First-principles data

Calculations on NiSeS in Imma with r2SCAN+rVV10 yield a formation enthalpy of -0.33 eV/atom.
Calculations on LaAl<sub>3</sub>N<sub>4</sub> in P3<sub>1</sub>21 with DFT-r2SCAN yield a formation enthalpy of -1.48 eV/atom.
Calculations on TlSc<sub>3</sub>Te<sub>5</sub> in C2/m with DFT-HSE06 yield a formation enthalpy of -1.28 eV/atom.
With DFT-r2SCAN, we obtain for LaNb<sub>3</sub>O<sub>6</sub> in P6<sub>3</sub>22 (ISPIN = 1) a formation enthalpy of -3.00 eV/atom.
Calculations on RbBaSnNbO6 in F-43m with DFT-r2SCAN yield a formation enthalpy of -2.59 eV/atom.
With r2SCAN+rVV10, we obtain for GaIrSe<sub>3</sub> in P-3m1 a formation enthalpy of -0.49 eV/atom.
Calculations on Mg<sub>2</sub>TiB<sub>6</sub> in P6/mmm with DFT-r2SCAN yield a formation enthalpy of -0.49 eV/atom.
Calculations on PbTe in P6<sub>3</sub>/mmc with r2SCAN+rVV10 yield a formation enthalpy of -0.48 eV/atom. In the lab, PbTe (Fm-3m) shows a formation enthalpy of -70.7 kJ/mol (298 K).
With DFT-r2SCAN, we obtain for AgBiS<sub>2</sub> in R-3m a formation enthalpy of -0.31 eV/atom. In experiments on AgBiS2 (phase not stated), the formation enthalpy is -0.3073 eV/atom (298 K, EMF).
With DFT-r2SCAN, we obtain for Mg<sub>3</sub>Zr<sub>2</sub> in I4/mmm a formation enthalpy of -0.02 eV/atom.
With DFT-HSE06, we obtain for RbZn<sub>2</sub>InO<sub>4</sub> in R-3m a formation enthalpy of -1.50 eV/atom.
Calculations on HfW6O14 in P3 with r2SCAN+U yield a formation enthalpy of -2.15 eV/atom.
With r2SCAN+U, we obtain for NiCr2O7 in P21/c a formation enthalpy of -1.54 eV/atom.
With r2SCAN+U, we obtain for Sr<sub>9</sub>Ni<sub>7</sub>O<sub>21</sub> in R-3c a formation enthalpy of -2.07 eV/atom.
Calculations on Zn2VN3 in Cmc21 with DFT-r2SCAN yield a formation enthalpy of -0.59 eV/atom.
With DFT-r2SCAN, we obtain for Ba<sub>2</sub>MgTaO<sub>6</sub> in Fm-3m a formation enthalpy of -3.02 eV/atom.
Calculations on alpha-LiAlO<sub>2</sub> in R-3m with DFT-r2SCAN yield a formation enthalpy of -2.98 eV/atom. Measurements on LiAlO2 (phase not stated) find a formation enthalpy of -284.5 kcal/mol.
Calculations on Cu<sub>2</sub>NiTiO<sub>4</sub> in P2/c with r2SCAN+U yield a formation enthalpy of -1.75 eV/atom.
Calculations on LaOsGe<sub>3</sub> in I4mm with r2SCAN+rVV10 yield a formation enthalpy of -0.57 eV/atom.
With DFT-r2SCAN, we obtain for WP in P-6m2 a formation enthalpy of -0.42 eV/atom.
With DFT-r2SCAN, we obtain for Hf<sub>3</sub>ReRh<sub>2</sub> in P4/mmm a formation enthalpy of -0.82 eV/atom.
With DFT-PBEsol, we obtain for Zr4NbN2 in I4/mmm a formation enthalpy of -1.08 eV/atom.
With DFT-r2SCAN, we obtain for BaAg<sub>8</sub> in I4/m a formation enthalpy of -0.02 eV/atom.
With DFT-r2SCAN, we obtain for Ca<sub>2</sub>TaN<sub>3</sub> in Cmc2<sub>1</sub> a formation enthalpy of -1.48 eV/atom.